First-principles data

We ran HSE06 (relaxed in HSE06) on interstitial H in amorphous In-Zn oxide (In:Zn = 1:1) (162-atom sample no. 4, Fermi level at the conduction band minimum, against ½H2) (remark: a learned potential made the glass; not checked against measurements; corrected for the glass's own relaxation) and found that its defect formation energy at the lowest-energy site, q = +1 is -1.54 eV.
We ran HISS on interstitial H in a-InGaZnO4 at a reduced density of 4.75 g/cm³ (N = 168 atoms, sample 6, EF − E_CBM = 0, with respect to ½H2) (remark: a learned potential made the glass; not checked against measurements; includes a lasting rearrangement of the glass) and found that its lowest formation energy over all sites for a hydroxyl next to two trapped electrons at charge -1 is -0.76 eV.
We ran hybrid DFT (HSE06) on O-vacancy defect in an a-In-Ga-O film composition of In:Ga = 1:1 (atomic) (N = 180 atoms, sample 3, EF − E_CBM = 0, with respect to ½O2) (remark: a learned potential made the glass; not checked against measurements; corrected for the glass's own relaxation) and found that its defect formation energy at the lowest-energy site, q = +2 is 1.74 eV.
When an O vacancy in amorphous In-Ga-Zn oxide (In:Ga:Zn = 2:1:1) (mean over samples, Fermi level at the conduction band minimum, against ½O2) is calculated with DFT (r2SCAN) (remark: a learned potential made the glass; not checked against measurements), the defect formation energy at the lowest-energy site, q = +2 is 1.64 eV and the defect formation energy at the lowest-energy site, q = 0 is 2.57 eV.
We ran hybrid DFT (HSE06) on interstitial H in amorphous In-Ga-Zn oxide (In:Ga:Zn = 1:1:2) (162-atom sample no. 2, Fermi level at the conduction band minimum, against ½H2) (remark: a learned potential made the glass; not checked against measurements; includes a lasting rearrangement of the glass) and found that its lowest formation energy over all sites for a hydroxyl next to two trapped electrons at charge -1 is -0.56 eV.
We ran HSE06 (relaxed in HSE06) on O-vacancy defect in an a-In-Ga-O film composition of In:Ga = 2:1 (atomic) (sample-averaged, EF = CBM, ½O2 reference) (remark: a learned potential made the glass; not checked against measurements) and found that its defect formation energy at the lowest-energy site, q = +2 is 1.40 eV and its defect formation energy at the lowest-energy site, q = 0 is 2.34 eV.
We ran DFT (r2SCAN) on H interstitial in an amorphous Ga-Zn mixed oxide (Ga:Zn = 2:1 by moles of metal) (N = 168 atoms, sample 2, EF − E_CBM = 0, with respect to ½H2) (remark: a learned potential made the glass; not checked against measurements) and found that its defect formation energy at the lowest-energy site, q = +1 is -0.75 eV and its ΔEf(q = -1) at the lowest-energy site, with q = -1 limited to the hydride is 0.37 eV.
We ran HSE06 (relaxed in HSE06) on O-vacancy defect in an a-In-Zn-O film composition of In:Zn = 2:1 (atomic) (N = 168 atoms, sample 8, EF − E_CBM = 0, with respect to ½O2) (remark: a learned potential made the glass; not checked against measurements) and found that its defect formation energy at the lowest-energy site, q = +2 is 1.12 eV and its defect formation energy at the lowest-energy site, q = 0 is 2.55 eV.
When H interstitial in an amorphous Ga-Zn mixed oxide (Ga:Zn = 5:1 by moles of metal) (N = 174 atoms, sample 6, EF − E_CBM = 0, with respect to ½H2) is calculated with DFT (r2SCAN) (remark: a learned potential made the glass; not checked against measurements), the defect formation energy at the lowest-energy site, q = +1 is -1.00 eV and the ΔEf(q = -1) at the lowest-energy site, with q = -1 limited to the hydride is 0.26 eV.
We ran HISS on H interstitial in an amorphous In-Ga mixed oxide (In:Ga = 1:5 by moles of metal) (N = 180 atoms, sample 1, EF − E_CBM = 0, with respect to ½H2) (remark: a learned potential made the glass; not checked against measurements) and found that its defect formation energy at the lowest-energy site, q = +1 is -0.12 eV and its ΔEf(q = -1) at the lowest-energy site, with q = -1 limited to the hydride is 0.12 eV.
When hydrogen interstitial in a-Ga2O3 (N = 180 atoms, sample 2, EF − E_CBM = 0, with respect to ½H2) is calculated with HSE06 (relaxed in HSE06) (remark: a learned potential made the glass; not checked against measurements; includes a lasting rearrangement of the glass), the lowest formation energy over all sites for a hydroxyl next to two trapped electrons at charge -1 is 0.02 eV.
When H interstitial in 2:3:1 (In:Ga:Zn) amorphous In-Ga-Zn oxide (N = 174 atoms, sample 5, EF − E_CBM = 0, with respect to ½H2) is calculated with hybrid DFT (HSE06) (remark: a learned potential made the glass; not checked against measurements), the defect formation energy at the lowest-energy site, q = +1 is -1.09 eV and the ΔEf(q = -1) at the lowest-energy site, with q = -1 limited to the hydride is 0.65 eV.
We ran hybrid DFT (HSE06) on H interstitial in 5:1:3 (In:Ga:Zn) amorphous In-Ga-Zn oxide (N = 168 atoms, sample 2, EF − E_CBM = 0, with respect to ½H2) (remark: a learned potential made the glass; not checked against measurements) and found that its defect formation energy at the lowest-energy site, q = +1 is -1.66 eV and its ΔEf(q = -1) at the lowest-energy site, with q = -1 limited to the hydride is 0.37 eV.
When interstitial H in amorphous In-Ga-Zn oxide (In:Ga:Zn = 4:1:1) (mean over samples, Fermi level at the conduction band minimum, against ½H2) is calculated with HISS (remark: a learned potential made the glass; not checked against measurements), the defect formation energy at the lowest-energy site, q = +1 is -1.21 eV and the ΔEf(q = -1) at the lowest-energy site, with q = -1 limited to the hydride is 0.29 eV.
We ran DFT (r2SCAN) on H interstitial in 3:1:2 (In:Ga:Zn) amorphous In-Ga-Zn oxide (N = 168 atoms, sample 3, EF − E_CBM = 0, with respect to ½H2) (remark: a learned potential made the glass; not checked against measurements) and found that its defect formation energy at the lowest-energy site, q = +1 is -1.36 eV and its ΔEf(q = -1) at the lowest-energy site, with q = -1 limited to the hydride is 0.87 eV.
We ran hybrid DFT (HSE06) on an O vacancy in amorphous In-Ga-Zn oxide (In:Ga:Zn = 1:2:1) (171-atom sample no. 5, Fermi level at the conduction band minimum, against ½O2) (remark: a learned potential made the glass; not checked against measurements; corrected for the glass's own relaxation) and found that its defect formation energy at the lowest-energy site, q = +2 is 2.87 eV and its defect formation energy at the lowest-energy site, q = 0 is 2.30 eV.
We ran DD-PBE0 on H interstitial in an amorphous In-Zn mixed oxide (In:Zn = 1:3 by moles of metal) (N = 153 atoms, sample 6, EF − E_CBM = 0, with respect to ½H2) (remark: a learned potential made the glass; not checked against measurements) and found that its defect formation energy at the lowest-energy site, q = +1 is -1.18 eV and its ΔEf(q = -1) at the lowest-energy site, with q = -1 limited to the hydride is 0.72 eV.
When interstitial H in amorphous In-Ga-Zn oxide (In:Ga:Zn = 2:1:3) (162-atom sample no. 2, Fermi level at the conduction band minimum, against ½H2) is calculated with HSE06 (relaxed in HSE06) (remark: a learned potential made the glass; not checked against measurements; includes a lasting rearrangement of the glass), the lowest formation energy over all sites for a hydroxyl next to two trapped electrons at charge -1 is 0.03 eV.
We ran HSE06 (relaxed in HSE06) on H interstitial in an amorphous In-Sn mixed oxide (In:Sn = 9:1 by moles of metal) (N = 153 atoms, sample 5, EF − E_CBM = 0, with respect to ½H2) (remark: a learned potential made the glass; not checked against measurements) and found that its defect formation energy at the lowest-energy site, q = +1 is -1.40 eV, its ΔEf(q = -1) at the lowest-energy site, with q = -1 limited to the hydride is 1.57 eV and its lowest formation energy over all sites for a hydroxyl next to two trapped electrons at charge -1 is 0.95 eV.
When H interstitial in an amorphous Ga-Zn mixed oxide (Ga:Zn = 1:5 by moles of metal) (N = 150 atoms, sample 2, EF − E_CBM = 0, with respect to ½H2) is calculated with DD-PBE0 (remark: a learned potential made the glass; not checked against measurements), the defect formation energy at the lowest-energy site, q = +1 is -0.46 eV, the ΔEf(q = -1) at the lowest-energy site, with q = -1 limited to the hydride is -0.65 eV and the lowest formation energy over all sites for a hydroxyl next to two trapped electrons at charge -1 is -0.48 eV.
When H interstitial in 2:2:1 (In:Ga:Zn) amorphous In-Ga-Zn oxide (N = 168 atoms, sample 8, EF − E_CBM = 0, with respect to ½H2) is calculated with HSE06 (relaxed in HSE06) (remark: a learned potential made the glass; not checked against measurements), the defect formation energy at the lowest-energy site, q = +1 is -0.86 eV, the ΔEf(q = -1) at the lowest-energy site, with q = -1 limited to the hydride is 0.63 eV and the lowest formation energy over all sites for a hydroxyl next to two trapped electrons at charge -1 is 0.27 eV.
When H interstitial in 2:1:2 (In:Ga:Zn) amorphous In-Ga-Zn oxide (N = 161 atoms, sample 5, EF − E_CBM = 0, with respect to ½H2) is calculated with hybrid DFT (HSE06) (remark: a learned potential made the glass; not checked against measurements), the defect formation energy at the lowest-energy site, q = +1 is -1.31 eV and the ΔEf(q = -1) at the lowest-energy site, with q = -1 limited to the hydride is 0.60 eV.
We ran hybrid DFT (HSE06) on interstitial H in amorphous In-Zn oxide (In:Zn = 1:5) (150-atom sample no. 4, Fermi level at the conduction band minimum, against ½H2) (remark: a learned potential made the glass; not checked against measurements; includes a lasting rearrangement of the glass) and found that its lowest formation energy over all sites for a hydroxyl next to two trapped electrons at charge -1 is 0.44 eV.
We ran HSE06 (relaxed in HSE06) on O-vacancy defect in an a-In-Ga-O film composition of In:Ga = 1:2 (atomic) (N = 180 atoms, sample 3, EF − E_CBM = 0, with respect to ½O2) (remark: a learned potential made the glass; not checked against measurements) and found that its defect formation energy at the lowest-energy site, q = +2 is 2.59 eV and its defect formation energy at the lowest-energy site, q = 0 is 2.81 eV.